[r2SCAN] amorphous Ga-Zn mixed oxide with a molar Ga-to-Zn ratio of 1:2, O atom (bonded to 1 Ga and 3 Zn; 2.95 Å from the defect) at interstitial H (charge -1; as H on metal; nearest metals Zn at 1.6 Å, Zn at 1.7 Å, Zn at 2.9 Å, Ga at 3.0 Å and Zn at 3.2 Å) (remark: such values missed their lab check; a learned potential made the glass; usually not the lowest form at this charge): ¹⁷O C_Q = -1.76 MHz, electric field gradient asymmetry parameter = 0.77
[r2SCAN] amorphous InGaZnO4 (cooled at 3 K/ps), O atom (bonded to 1 In, 1 Ga and 1 Zn at 1.82 to 2.05 Å), defect-free, quenched sample 8 (remark: such values missed their lab check; a learned potential made the glass): ¹⁷O C_Q = 5.63 MHz, electric field gradient asymmetry parameter = 0.19
[r2SCAN] amorphous oxide with a metal composition of In:Ga:Zn = 4:1:1, O atom (bonded to 2 In, 1 Ga and 1 Zn; 3.50 Å from the defect) at interstitial H (charge -1; as a hydroxyl; nearest metals In at 2.3 Å, Zn at 2.4 Å, In at 2.6 Å, In at 2.7 Å and In at 3.4 Å) (remark: such values missed their lab check; a learned potential made the glass; it may ionize in a larger cell; metals trap two of the electrons, and in HSE06 such forms are almost never as stable as charge +1; includes a lasting rearrangement of the glass): ¹⁷O C_Q = -2.75 MHz, electric field gradient asymmetry parameter = 0.29
[HSE06 on r²SCAN geometries] amorphous In-Ga-Zn oxide (In:Ga:Zn = 1:1:4), O atom (bonded to 4 Zn at 1.90 to 2.07 Å), defect-free, quenched sample 2 (remark: such values missed their lab check; a learned potential made the glass): ¹⁷O C_Q = -1.78 MHz
[HSE06 on r²SCAN geometries] amorphous oxide with a metal composition of In:Ga:Zn = 4:2:3, O atom (bonded to 3 In and 1 Zn; 3.56 Å from the defect) at an O vacancy holding one H (charge -1; as H on metal; the missing O was bonded to 1 In, 1 Ga and 1 Zn; nearest metals Zn at 1.8 Å, In at 1.8 Å, In at 2.8 Å, In at 2.9 Å and Ga at 3.1 Å) (remark: such values missed their lab check; a learned potential made the glass; metals trap two of the electrons, and in HSE06 such forms are almost never as stable as charge +1): ¹⁷O C_Q = -3.16 MHz
[r²SCAN with semicore states] amorphous oxide with a metal composition of In:Ga:Zn = 2:2:1, O atom (bonded to 1 In and 2 Ga at 1.88 to 2.08 Å), pristine, quenched model 7 (remark: such values missed their lab check; a learned potential made the glass): ¹⁷O C_Q = 3.35 MHz
[HSE06 on r²SCAN geometries] amorphous oxide with a metal composition of In:Ga:Zn = 3:1:2, O atom (bonded to 3 In; 3.24 Å from the defect) at an O vacancy holding one H (charge +1; as H on metal; the missing O was bonded to 2 In and 2 Zn; nearest metals Zn at 1.9 Å, In at 2.1 Å, In at 2.9 Å, Zn at 3.1 Å and Ga at 3.1 Å) (remark: such values missed their lab check; a learned potential made the glass): ¹⁷O C_Q = 4.69 MHz
[HSE06 on r²SCAN geometries] In2O3 in the amorphous state, O atom (bonded to 4 In at 2.11 to 2.28 Å), pristine, quenched model 3 (remark: such values missed their lab check; a learned potential made the glass): ¹⁷O C_Q = 1.99 MHz
[LAK on r²SCAN geometries] amorphous oxide with a metal composition of In:Ga:Zn = 1:4:1, O atom (bonded to 3 Ga at 1.85 to 1.92 Å), pristine, quenched model 1 (remark: such values missed their lab check; a learned potential made the glass): ¹⁷O C_Q = 5.38 MHz
[LAK on r²SCAN geometries] amorphous oxide with a metal composition of In:Ga:Zn = 2:1:1, O atom (bonded to 2 In and 1 Zn; to 2 In and 2 Zn without the defect; 3.50 Å from the defect) at an O vacancy (charge 0; the missing O was bonded to 2 In and 2 Zn; nearest metals Zn at 1.6 Å, In at 1.9 Å, In at 2.2 Å, Zn at 2.4 Å and In at 3.5 Å) (remark: such values missed their lab check; a learned potential made the glass): ¹⁷O C_Q = -5.05 MHz
[LAK on r²SCAN geometries] amorphous In-Zn oxide (In:Zn = 1:2), O atom (bonded to 3 In and 1 Zn; to 4 In without the defect; 2.19 Å from the defect) at an O vacancy (charge +2; the missing O was bonded to 1 In and 3 Zn; nearest metals Zn at 2.0 Å, Zn at 2.2 Å, In at 2.4 Å, Zn at 2.7 Å and Zn at 3.3 Å) (remark: such values missed their lab check; a learned potential made the glass; includes a lasting rearrangement of the glass): ¹⁷O C_Q = -2.64 MHz